Calculated properties

[DFT-PBEsol] Ta5MoN6 in P-6 (remark: without LO-TO splitting): top optical phonon = 685 cm-1
[DFT-HSE06] L12 TiPt3, -1% [111] uniaxial strain (remark: without LO-TO splitting): top optical phonon = 179 cm-1